{"formula": "V3GeC", "sg": "Cmcm", "xc": "PET-OMAD-S (machine-learned potential)", "heat of formation [eV per atom]": -0.6}
{"formula": "TiPb2O3F2", "sg": "P4/nmm", "xc": "SevenNet-l3i5 (machine-learned potential)", "heat of formation [eV per atom]": -2.3}
{"formula": "ZnSnPb2Se4", "sg": "Pm", "xc": "PET-OMat-S (machine-learned potential)", "heat of formation [eV per atom]": -0.5}
{"formula": "Sc4YN5", "sg": "I4/m", "xc": "LDA", "remark": "doubtful: it includes the strain energy of another functional's geometry", "heat of formation [eV per atom]": -2.2}
{"formula": "TaW2TiSi4", "sg": "Pmm2", "xc": "r2SCAN", "heat of formation [eV per atom]": -0.2}
{"formula": "Ga3Pd2RhSc3", "sg": "P-62m", "xc": "LDA", "remark": "doubtful: it includes the strain energy of another functional's geometry", "heat of formation [eV per atom]": -0.9}
{"formula": "AlB4P3As2", "sg": "R3m", "xc": "SCAN+rVV10", "heat of formation [eV per atom]": -0.2}
{"formula": "Zr3CdN", "sg": "Cmcm", "xc": "r²SCAN+D3(BJ)-ATM", "heat of formation [eV per atom]": -1.0}